Computed values

formula & system & theory & remark & phonon thermal conductivity at 300 K and a defect density of 1 × 10²¹ cm⁻³ [W/mK] \\
\hline
3C-CSi & Na substitutional on C, charge +3, Na relaxed off the site, no free-carrier scattering & PBEsol (partly with r2SCAN force constants) + T-matrix and Boltzmann transport & the same calculation in r2SCAN missed its lab check on dopants that give free carriers; the defect's scattering is probably a little low; rough, as it's largely extrapolated to long waves; from a small supercell, whose images affect the defect strongly; rough, as a distortion around the defect is nearly unstable & 36.5 \\